DFT results

isolated Mo adatom at a close-packed step edge of Nb(110) by transition-state theory on r²SCAN+rVV10 with PBEsol's prefactor (remark: this method missed its lab check on barriers; the adatom is metastable, as it's lower once it enters or rearranges the surface; the slab's magnetism may be an artefact) => edge-diffusion jump rate per path along the base of the step at 25 °C 1.1e+06 s⁻¹, edge-diffusion jump rate per path along the base of the step at 100 °C 2.1e+07 s⁻¹, edge-diffusion jump rate per path along the base of the step at 250 °C 5.5e+08 s⁻¹, edge-diffusion jump rate per path along the base of the step at 400 °C 3.4e+09 s⁻¹
single adatom of Hf at a step of type A (square microfacet) on Co(0001) by transition-state theory on r²SCAN+rVV10 with RPBE's prefactor (remark: this method missed its lab check on barriers; only a scale, as the barrier is under 3 kT) => edge-diffusion jump rate per path along the base of the step at 250 °C 1.3e+11 s⁻¹, edge-diffusion jump rate per path along the base of the step at 400 °C 2.2e+11 s⁻¹